DFT results

We ran r2SCAN+rVV10 on the reaction O-Ni(acac)* + H2O → O-Ni(OH)* + Hacac (co-reactant's ligand exchange; following O-H* + Ni(acac)2 → O-Ni(acac)* + Hacac; the grafted Ni is bonded to one O and one OH of the surface) on α-cristobalite SiO$_2$(101) with 4.9 Q3 silanols (single Si-OH) per nm² (1.63 nm² cell) (remark: the saddle may be that of another motion) and found that its TS bond length of the longer of the two Ni–O bonds that are cleaved is 2.12 Å and its lower bound on ν$_{imag}$ at the transition state is 311 cm^-1.